Calculated properties

At the DFT-HSE06 level, WN [Pm-3m, no. 221] shows an electronic DOS in a window of about ±0.2 eV centered on the Fermi energy of 0.212 states/eV per atom.
According to DFT-HSE06, the β-WP2(100) surface (7.9 Å thin film) has an electronic DOS in a window of about ±0.2 eV centered on the Fermi energy of 0.511 states/eV per atom.
According to HSE03, a (100) slab of GaAgSc (thickness ≈ 9 Å, indexed as {11-20} in the underlying hexagonal cell) has an electronic DOS in a window of about ±0.2 eV centered on the Fermi energy of 0.574 states/eV per atom.
At the r2SCAN+SOC level, the (110) surface of Y2CuGa [P4/mmm] (12.1 Å film) shows an electronic DOS in a window of about ±0.2 eV centered on the Fermi energy of 0.693 states/eV per atom.
At the DFT-PBEsol level, BaPtGa3 [I4mm] shows an electronic DOS in a window of about ±0.2 eV centered on the Fermi energy of 0.493 states/eV per atom, a Hill-averaged shear modulus G_H of 31.59 GPa, a Hill Young's modulus E_H of 82.79 GPa, an elastic stiffness c11 of 111.4 GPa, an elastic stiffness c12 of 38.88 GPa and an elastic stiffness c13 of 60.44 GPa.
According to DFT-r2SCAN, the Mo5V4Ta(110) surface [P4/mmm, no. 123] (8.7 Å thin film) (remark: doubtful) has an electronic DOS in a window of about ±0.2 eV centered on the Fermi energy of 0.819 states/eV per atom.
At the DFT-HSE06 level, the In6Mg5Sr(010) surface [Cmmm, no. 65] (21.2 Å thin film) (remark: doubtful) shows an electronic DOS in a window of about ±0.2 eV centered on the Fermi energy of 0.434 states/eV per atom.
At the vdW-DF3-opt1 level, ZnIr5Nb4 [P4/mmm, no. 123] shows an electronic DOS in a window of about ±0.2 eV centered on the Fermi energy of 0.782 states/eV per atom.
According to vdW-DF3-opt2, the (110) surface of Nb2W2Mo [Fmm2] (9.1 Å film) has an electronic DOS in a window of about ±0.2 eV centered on the Fermi energy of 0.840 states/eV per atom.
At the DFT-r2SCAN level, the Cu2Ac2O5(001) surface [C2/m, no. 12] (9.8 Å thin film) shows an electronic DOS in a window of about ±0.2 eV centered on the Fermi energy of 0.205 states/eV per atom.
At the r2SCAN+SOC level, the Zr2Si(10-10) surface [P-62m, no. 189] (19.0 Å thin film) shows an electronic DOS in a window of about ±0.2 eV centered on the Fermi energy of 0.746 states/eV per atom.
At the SOGGA level, the (10-10) surface of Zr2NbCN2 [P-3m1] (11.1 Å film) shows an electronic DOS in a window of about ±0.2 eV centered on the Fermi energy of 0.397 states/eV per atom.